Calculated properties

Compound; Case; Functional; Remark; Total ionisation cross section σ_ion for 10 eV electrons [Å²]; Total ionisation cross section σ_ion for 12 eV electrons [Å²]; Total ionisation cross section σ_ion for 15 eV electrons [Å²]; Total ionisation cross section σ_ion for 20 eV electrons [Å²]; Total ionisation cross section σ_ion for 30 eV electrons [Å²]; Total ionisation cross section σ_ion for 50 eV electrons [Å²]
gaseous YH(OEt)2; name: diethoxohydridoyttrium; binary-encounter-Bethe (BEB) theory on G0W0 levels//ωB97X-D3(BJ); not checked against measurements; 0.275; 1.41; 3.62; 8.12; 14.4; 19.6
gaseous GeMe(CF3); name: methyl(trifluoromethyl)germanium; binary-encounter-Bethe (BEB) theory on G0W0 levels//ωB97X-D3(BJ); not checked against measurements; 0.0797; 0.477; 1.20; 3.21; 6.75; 10.1
gaseous SnCl2(NEt2); name: dichloro(diethylamido)tin; binary-encounter-Bethe (BEB) theory on G0W0 levels//ωB97X-D3(BJ); not checked against measurements; 0.279; 1.48; 4.64; 10.5; 18.6; 24.6
gaseous RuH2(CO)2; name: dicarbonyldihydridoruthenium; binary-encounter-Bethe (BEB) theory on G0W0 levels//ωB97X-D3(BJ); not checked against measurements; 0.330; 1.06; 2.52; 5.25; 9.26; 12.6